formula; space group; system; functional; remark; result
monoclinic hafnium oxide; -; F_O-Y_Hf pair, charge -1, spin 1/2, on the O site with 3 Hf at a mean 2.08 Å, about C1 symmetry, nucleus: F with 2 Hf at 2.16 to 2.22 Å, 1 Y at 2.24 Å and 1 O at 2.47 Å, part of the defect, 2.16 Å from the atom with the most spin; hybrid DFT (HSE06); in a test radical the isotropic part was over 25% off the all-electron value; "¹⁹F isotropic hyperfine interaction A_iso 12.5 MHz; ¹⁹F dipolar hyperfine coupling T (A∥ = A_iso + 2T) 6.06 MHz"
4H-silicon carbide; -; Mg_Si-P_C pair, on the quasi-cubic site of C and the quasi-cubic site of Si, net spin 1 μB at charge 0 and 0 μB at charge -1; hybrid DFT (HSE06); such barriers missed their lab check, and real ones can be far lower; "classical barrier for electron capture at charge state 0 (configuration-coordinate diagram) 1.99 eV; Marcus barrier for electron capture in charge state 0 2.34 eV; Eb (Marcus), hole capture, q = -1 0.15 eV"
OH-terminated α-cristobalite SiO2(101) bearing 4.9 single Si–OH groups per square nanometer; -; W atom (bonded to 5 Cl, and to O of the surface) of intact adsorbed WCl5, coverage 0.61 per nm²; r²SCAN ΔSCF on r²SCAN+rVV10 geometries; "not checked against measurements; about the mean of a spin-split line; less sure for a transition metal in a compound"; "W 4f7/2 XPS peak shift in binding energy, referenced to W with 6 bonded F neighbours in WF6 vapour -4.84 eV; initial-state part of BE(W 4f7/2) − BE(4f7/2 of W bonded to 6 F in WF6 gas) -2.89 eV; W 4f7/2 core-level shift minus its initial-state part, relative to W bonded to 6 F in gas-phase WF6 -1.95 eV"
diamond cubic silicon; #227; Pt_Si-Li_i pair, in its lowest form at each charge; DD-r²SCAN; the spin is unsure; "relaxation volume in charge state 0 4.3 Å³; min. slope of formation energy vs. (001) biaxial tensile strain across orientational variants of the defect, charge 0 -138 meV/%; maximum dE_f/dε over defect orientations for biaxial tensile strain in the (001) plane, charge state 0 18 meV/%; strain derivative of the defect formation energy for uniaxial stress along [110] (tensile strain positive), charge state 0, minimum over defect orientations -107 meV/%; dE_f/dε for uniaxial stress ∥ [110] (ε > 0 in tension, q = 0, max. over orientations) 19 meV/%"
adsorbate-free Ta(110) surface; -; ordered monolayer of the carboxylic acid C13H23F3O2 (R-COOH → RCOO* + ½ H2, R = 12,12,12-trifluorododecyl), 4.35 molecules per nm², 1 per cell; rev-vdW-DF2; "this kind of calculation missed its lab check; a carboxylate has bent over, and binds through its carbon too"; coating thickness t (highest atom of the surface before coating to highest atom of the monolayer, H ignored) 15.5 Å
ordered AlSb0.5As0.5; #115; Co_i, an ordered alloy; r²SCAN+rVV10; a lower state may be missing; "number of unpaired electrons (q = +1) 2; μ_Co in the PAW sphere at defect charge state q = +1 1.82 μ_B"
subsurface interstitial O under the Al/Co-terminated CoAl(110) surface; -; the most weakly bound atom of an adsorbed layer of 4.4 O atoms/nm² (3 per cell), with the others left on the surface, most stable site up to 2.15 Å deep; rev-vdW-DF2; -; "h_O above the clean-surface top atomic plane -0.79 Å; d_min(O–Al) 1.88 Å; d_min(O–Co) 1.96 Å; r(O···O) to the closest other O in the layer 2.60 Å; Bader charge on O -1.39 e"
In-Ga-Zn oxide (amorphous, 1:3:6 metal atomic ratio); -; "O atom (bonded to 1 In, 1 Ga and 2 Zn; 3.31 Å from the defect) at an O vacancy holding two H (charge +2; as one H on metal and a hydroxyl; the missing O was bonded to 4 Zn; nearest metals Zn at 1.8 Å, Zn at 2.1 Å, Zn at 2.7 Å, Zn at 2.9 Å and Ga at 3.5 Å)"; DFT (r2SCAN); "such values missed their lab check; a learned potential made the glass"; "oxygen-17 quadrupolar coupling C_Q -3.60 MHz; quadrupole asymmetry parameter η 0.57"
Al(acac)I2 adsorbed on Al/Cu-terminated η2-CuAl(001) (axes b < c < a); -; acac: acetylacetonate; rev-vdW-DF2; some starts fell apart, so it may be short-lived; "nearest surface Al distance from adsorbate O 1.90 Å; nearest surface Al distance from adsorbate C 2.14 Å; nearest surface Al distance from adsorbate I 2.88 Å; max. C-C bond length (adsorbate) 1.52 Å; Al–O bond length in the adsorbate 1.82 Å; longest C-O bond length in the adsorbate 1.52 Å"
MoC (molybdenum monocarbide); #187; vacancy-mediated migration of W, on Mo's site, paired with a vacancy of Mo; DFT (r2SCAN); -; "net Bader charge of the W atom in the transition state 1.72 e; transition-state tungsten magnetic moment 0 μ_B; transition-state relaxation volume 0.4 Å³; minimum W-C distance at the transition state 1.97 Å; minimum W-Mo distance at the transition state 2.45 Å"
Cu in place of one N atom 2.1 Å below the TiN(100) surface; -; -; rev-vdW-DF2; "this method missed its lab check on pure metals; reference state: run without spin, though it may be magnetic"; segregation energy E_seg with respect to the same type of site at a depth of 4.3 Å (negative if this site is favoured) 0.06 eV
intermediate in the aqueous cleavage of the Si-Si bond of SiF3-Si(SiH3)(GeH3)2 (a cluster model of SiGe) by water; -; "3 further explicit waters, in pure water, associative path; at this point: adduct"; ωB97M-V/SMD//B3LYP-D4; -; "bond order (Wiberg) of the Si–Si linkage to the departing fragment 0.85; IAO charge on the central Si atom 1.69 e; charge of the departing Si atom in the intrinsic atomic orbital basis -0.19 e; Wiberg bond index of the newly formed Si–O bond 0.66"